* amorphous SiO₂ with 4.1 OH/nm², reaction [C2H3O2]* + HfCp2Cl2 → Cl* + [C2H3O2]Hf(C5H5)2Cl (HfCp2Cl2 = dichlorobis(cyclopentadienyl)hafnium) at a full inhibitor layer of acetic acid (bound by AcOH + OH* → C2H3O2* + H2O; 3.4 per nm²), 1.45 nm² periodic slab model: rev-vdW-DF2//r2SCAN+rVV10 (remark: not checked against measurements; one patch of a glass that a learned potential made; the slab has a lower form) ΔE_rxn (separated reactants → separated products) 0.35 eV
* rhombohedral AlLaO₃, V_{O} defect, minimum-energy configuration at every charge state: HSE06 (remark: rough, as the host's stress is far from linear; not checked against measurements) V_rel (q = 0) -1.2 Å³, formation energy sensitivity to equibiaxial tensile strain in the (001) plane for the defect with charge 0, ∂E_form/∂ε 37 meV/%, lowest slope of formation energy vs. tensile strain among defect orientations, uniaxial stress along [100], charge 0 -35 meV/%, strain derivative of the defect formation energy for uniaxial stress along [100] (tensile strain positive), charge state 0, maximum over defect orientations 30 meV/%
* rupture of the Si–N bond of Si(NHSiH₃)₂(OH)-NHSiH₃ (a molecular model of silicon nitride) by a water molecule aided by the H₂PO₄⁻ anion under aqueous conditions, 1 M etchant, 3 more waters treated explicitly, associative channel: ωB97M-V/SMD//B3LYP-D4 (remark: this method missed its lab check) ΔEel(separated reactants → reactant complex) -39.7 kJ mol⁻¹, electronic energy of the first transition state (Si-O bond formation) relative to the separated reactants 9.9 kJ mol⁻¹, first-intermediate (adduct) electronic energy relative to the free reactants -9.0 kJ mol⁻¹, ΔE(TS2, H transfer) relative to separated reactants -9.3 kJ mol⁻¹, electronic energy change on forming the second intermediate (an adduct) from the isolated reactants -33.4 kJ mol⁻¹, ΔE(TS3, Si–N cleavage) relative to isolated reactants -27.7 kJ mol⁻¹
* silylation channel of the gas-phase BCl₃ + SiH₂Cl₂ reaction leading to BCl₂SiHCl₂ + HCl: transition-state theory with Eckart tunneling on PBE0-D3(BJ)//ωB97X-D3(BJ) (remark: not checked against measurements) common logarithm of the high-pressure limiting rate coefficient in cm³ molecule⁻¹ s⁻¹ at 100 °C -36.7, common logarithm of the high-pressure limiting rate coefficient in cm³ molecule⁻¹ s⁻¹ at 200 °C -31.9, common logarithm of the high-pressure limiting rate coefficient in cm³ molecule⁻¹ s⁻¹ at 300 °C -28.8, common logarithm of the high-pressure limiting rate coefficient in cm³ molecule⁻¹ s⁻¹ at 400 °C -26.6